Computed values

Calculations on InTi2Te4 (P2/m) (on the lattice of Zr2InTe4) with r²SCAN+SOC yield a calculated Eg of 0.00 eV.
With DFT-PBEsol, we obtain for Ba2Ag2S2Se (C2/m) a formation energy from the elements of -1.22 eV atom⁻¹.
Calculations on GaCoRuTa (F-43m) (-2% biaxial strain in the (111) plane) with OFR2 yield an average volume per atom of 13.4 Å³/atom.
Calculations on Al3Ga2BAs6 (Cm) with EV93 yield an electron effective mass m* of 0.20 mₑ.
Calculations on Ca2MgAg4Cd3 (P-4m2) with DFT-r2SCAN yield a formation energy from the elements of -0.20 eV atom⁻¹.
With rev-vdW-DF2, we obtain for CdSbO2F (P21/m) (+2% uniaxial strain along [010], other dimensions held) an electron effective mass m* of 1.16 mₑ.
Calculations on AsGaCl6 (R-3) with DFT-HSE06 yield a single-crystal elastic constant C33 of 76.24 GPa, a single-crystal elastic constant C44 of 31.75 GPa, a Poisson's ratio (Voigt–Reuss–Hill average) of 0.196, a polycrystalline longitudinal elastic wave velocity vl of 4.392 km s⁻¹, an aggregate shear-wave velocity VS of 2.701 km s⁻¹ and an elastic Debye temperature θD of 312.6 K.
With AK13, we obtain for Mg2Pb3S3Se2 (Imm2) a calculated smallest direct gap of 1.787 eV.
Calculations on Pb3CGe2 (P-4m2) with MACE-MPA-0 (machine-learned potential) (remark: without LO-TO splitting) yield a highest phonon wavenumber at q = 0 (without LO–TO splitting) of 355 cm-1.
Calculations on Ni (Pm-3n) with DFT (LDA) yield an average DOS within approximately ±0.2 eV of the Fermi level of 2.055 states/eV per atom, a spin polarization near the Fermi level of -79.52 % and a maximum local spin moment of 0.621 μB. Measurements on Ni (fcc, Fm-3m) find an ordered moment of 0.6 μB (for Ni, 0 K, neutron diffraction).
With DFT-r2SCAN, we obtain for RhGa2 (Fm-3m) a formation energy from the elements of -0.48 eV atom⁻¹.
Calculations on V2B (I4/mcm) (at 5 GPa) with OFR2 yield an average DOS within approximately ±0.2 eV of the Fermi level of 0.579 states/eV per atom.
Calculations on SnZnNa2Se4 (I-42m) (at 1 GPa) with DFT-HSE06 yield an average volume per atom of 23.6 Å³/atom.
With DFT-r2SCAN, we obtain for MgCu3S3Te (P3m1) a calculated Eg of 0.00 eV.
With DFT-r2SCAN, we obtain for Pb4Cs4I3Cl9 (Pm) an average volume per atom of 37.4 Å³/atom.
Calculations on AuPd2CuSn2 (P3m1) with DFT-r2SCAN yield a formation energy from the elements of -0.22 eV atom⁻¹.
Calculations on NiCo2Fe (I-4m2) with DFT-r2SCAN yield an average volume per atom of 10.9 Å³/atom.
Calculations on AsOF (P21) with DFT (LDA) yield an electron effective mass m* of 1.10 mₑ.
With SevenNet-l3i5 (machine-learned potential), we obtain for SnSrO3 (Imma) (-2% biaxial strain in the (100) plane) an E_strained − E_unstrained of 10.77 meV/atom and a mean biaxial stress (tension positive) of -6.465 GPa.
With HSEsol, we obtain for Ga2Ca2O5 (Ima2) (+2.4% uniaxial strain along [010]) a calculated Eg of 3.68 eV.
Calculations on AlGa2P3 (Cm) with WC yield an average volume per atom of 20.6 Å³/atom.
With DFT-r2SCAN, we obtain for HgCdSSe (Ima2) (+3% biaxial strain in the (001) plane, other dimensions held) an E_strained − E_unstrained of 15.78 meV/atom and a mean biaxial stress (tension positive) of 3.027 GPa.
With DFT-r2SCAN, we obtain for Au4YLa3Ge4 (C2/m) an average DOS within approximately ±0.4 eV of the Fermi level of 0.408 states/eV per atom.
Calculations on Li2SnF6 (R3) (on the lattice of Li2PbF6) with PBEsol+D3 yield an electron effective mass m* of 0.87 mₑ.
Calculations on C6Cl2N2S4 (P21/c) (at 4 GPa) with HSE06+D3(BJ) yield a calculated Eg of 0.92 eV.
With WC, we obtain for V2Ni3Pd3 (Fmmm) a net spin moment of 0.29 μ_B/atom.
With DFT-r2SCAN, we obtain for Ta6Te (C2/c) a Te-site bond length averaged over the 7 nearest neighbours of 2.812 angstrom.
With r²SCAN0, we obtain for 3R-AlCuO2 (+2% uniaxial strain along [0001], other dimensions held) a calculated smallest direct gap of 5.000 eV.
Calculations on SnNiErLi (F-43m) with DFT-HSE06 yield a maximum local spin moment of 2.984 μB.
Calculations on AgRu5MoW (Amm2) (+1.6% biaxial strain in the (001) plane) with PET-MAD-S 1.6 (machine-learned potential) yield an E_strained − E_unstrained of 9.425 meV/atom and a mean biaxial stress (tension positive) of 6.600 GPa.
Calculations on Cu3Sb (P63/mmc) with PET-OMAD-S (machine-learned potential) yield an average volume per atom of 14.2 Å³/atom.
Calculations on COSe (R3m) (on the lattice of COS) with r²SCAN+D3(BJ) yield an average nearest-neighbor distance of 1.338 angstrom and a first-shell ⟨d⟩ at the Se site of 1.701 angstrom.